Simulation summary

According to PBEsol, a thin film exposing the (11-20) face of antimony (around 11 angstroms thick, outermost antimony swapped out for tin) has a vacuum work function of 4.1 eV.

At the PW91 level, the (10-10) surface plane of W2Mo (space group P-3m1) (film 15.4 angstroms in thickness) shows a vacuum work function of 4.4 eV.

According to optB88-vdW, the (001) surface plane of FeSi-type RhSn (film 7.7 angstroms in thickness) has a vacuum work function of 4.7 eV.

According to PBE, the (11-20) surface of CoAgAs2 (space group P-3m1) (7.6 Å film) has a vacuum work function of 4.8 eV.

According to PBE, the (100) surface plane of ordered TiGe0.5Si1.5 (space group C2) (film 6.3 angstroms in thickness) has a vacuum work function of 4.2 eV.

At the LDA level, the (100) surface plane of RuCo2 (space group C2/m) (film 9.0 angstroms in thickness) shows a vacuum work function of 4.9 eV.

According to PBE, the (100) surface plane of Pd2HgCoO4 (space group C2/m) (film 11.8 angstroms in thickness) has a vacuum work function of 3.8 eV.

At the r²SCAN level, a two-dimensional crystal of Ta4MoS10 (space group Cm) (1-layer) shows a vacuum work function of 6.0 eV.